Calculated properties

silicon [Fd-3m], ordered substitutional alloy with Ti occupying 1/16 of the Si sites, cell formula Si15Ti, SG F-43m, charge 0, shear plane (111), shear direction [11-2], other σij = 0 by HSE06 on r2SCAN geometries (remark: the structure may change to another form before the highest stress; on a coarse k-mesh that may miss the band edges) → band gap (from the highest filled to the lowest empty level, so zero if the guest adds carriers, at r2SCAN's highest stress) 0.19 eV